Calculated properties

r²SCAN+rVV10 run on Sr2Pt2In (C2/c, No. 15) finished: bulk modulus = 71 GPa
DFT-r2SCAN run on VCr2C (Cmcm, No. 63) finished: bulk modulus = 302 GPa